Within r²SCAN, the Ag-Au-Zn compound Ag3Au7Zn2 in No. 10 is found to have an interband ε_2 averaged over 800–2500 nm of 44.
ErRh3Si2 (erbium rhodium silicide) in No. 191 was studied in r²SCAN, where its interband ε_2 averaged over 800–2500 nm equals 31.